Simulation summary

| crystal | space group | system | functional | remark | equilibrium activation energy of diffusion by C vacancies, from its most stable site (Zr-rich) [eV] | equilibrium activation energy of diffusion by C vacancies, from its most stable site (C-rich) [eV] |
|---|---|---|---|---|---|---|
| zirconium carbide | Fm$\bar{3}$m | Sb impurity, rich limits from the elemental reference phases or the onset of spontaneous vacancy formation, neglecting secondary compound phases | PBEsol on r2SCAN geometries | the same calculation in r2SCAN missed its lab check | 3.17 | 4.52 |